{"compound": "Ba3Sn2MoO9", "space_group": "C2/m", "method": "r2SCAN+U shifted to the HSE06 gap", "refractive index at 589 nm (at 34° from a)": 2.13, "refractive index at 589 nm (at 34° from c)": 2.19, "refractive index at 589 nm (along b)": 2.20}
{"compound": "ScMgB", "space_group": "R-3m", "method": "DFT (r2SCAN)", "volume [Å³ per atom]": 16.7}